Al2O3/In-terminated InP(001), In atom (bonded to 2 O at 2.07 to 2.10 Å and 2 P at 2.52 to 2.54 Å; 0.7 Å into the InP from the interface) in a stack
functional: HSE06 ΔSCF
remark: atoms' shifts narrowly missed their lab check; one small model of the interface
In 3d CLS vs. mean BE inside InP: 0.11 eV

organosilicate glass (SiCOH) with two methyl groups to three Si (modelled as Si27C18O45H54), one He atom, at one cell's lowest site, centred 2.96 Å from the nearest atom of the undisturbed glass, closest contact He to O 2.98 Å
functional: r²SCAN on r²SCAN+rVV10 geometries
remark: not checked against measurements; the glass is a bond-switching model
incorporation energy E_inc (free-gas reference, negative means bound): 0.00 eV